Computed values

compound  symmetry  case  functional  mean outward relaxation of the nearest neighbours around the defect [Å]  maximum host-atom displacement [Å]
As3GaIn2  I-4m2, No. 119  V_As× (next to 2 Ga and 2 In), 30-atom cell  LDA  -0.250  0.612
ordered Mg0.6Zn0.4O  R-3m, No. 166  Zn_Mg× (site 1 of 2), 40-atom cell  PBE  0.027  0.029
Co7Ge6Hf4  Im-3m, No. 229  V_Hf×, 34-atom cell  PBEsol  -0.070  0.160
Ca2K3O6Sb  Fddd, No. 70  V_K× (site 2 of 2), 24-atom cell  PBEsol  0.051  0.194
ScInN2  R-3m  neutral Sc vacancy, 28-atom cell  PBEsol  0.172  0.172
As4Ga3In3Sb2  P1, No. 1  In_Ga× (next to 3 As and 1 Sb), 24-atom cell  PBEsol  0.108  0.128
TiTa3Al2C2  P3m1  neutral Ti vacancy, 32-atom cell  r2SCAN  0.072  0.073
CoNiCu4  R-3m  neutral Ni-on-Co antisite, 24-atom cell  PBE  -0.009  0.009
TiSi  Cmmm  neutral Si vacancy, under +0.8% of biaxial strain in the (010) plane, 32-atom cell  PBEsol  -0.016  0.059
ZnMn2Se4  I41/amd  neutral Zn vacancy, 28-atom cell  PBE  -0.002  0.086
PtS4Sn  P2/m, No. 10  V_S× (next to 2 Pt and 1 Sn), under -2.25% of biaxial strain in the (001) plane ({10-10} on the underlying hexagonal axes), 24-atom cell  PBE+D3(BJ)  0.053  0.219
LaTaO4  Cmc21  neutral O vacancy (site 2 of 4), 24-atom cell  PBEsol  -0.054  0.113
C3Ge2Si4Sn  Cm, No. 8  V_Si× (site 3 of 4), 30-atom cell  LDA  0.383  0.509
ordered Cd0.5Zn0.5SnO3  R3, No. 146  V_O× (4-fold site), 40-atom cell  PBEsol  -0.055  0.275
Al2CNTi4  P-3m1, No. 164  V_C×, 32-atom cell  PBE  0.065  0.065
ordered Sc0.8In0.2N  R-3m, No. 166  V_N× (site 3 of 3), 30-atom cell  PBEsol  0.094  0.095
infinite-layer CaCuO2  -  V_Cu×, 32-atom cell  PBEsol  0.107  0.128
ordered Si0.5Ge0.5  Cm, No. 8  V_Si× (site 6 of 6), 36-atom cell  PBEsol  -0.210  0.398
AlAuO12Sb4  P2/m, No. 10  V_Sb× (site 1 of 2), 36-atom cell  PBE  0.076  0.584
ordered InP0.25As0.75  I-42m, No. 121  V_As× (site 2 of 2), 32-atom cell  PBE  -0.071  0.563
AuPtSn8  C2, No. 5  Pt_Sn× (site 2 of 2), 30-atom cell  r2SCAN  -0.102  0.933
Mo3W4  I4/mmm, No. 139  V_W× (next to 8 Mo), 35-atom cell  r2SCAN  -0.012  0.023
ordered Mg0.75Zn0.25O  Cmmm, No. 65  V_Zn×, under -1% of biaxial strain in the (001) plane ({110} on the underlying cubic axes), 32-atom cell  PBEsol  0.105  0.115
AgTa3  Pm-3n, No. 223  Ta_Ag×, 32-atom cell  PBEsol  -0.016  0.017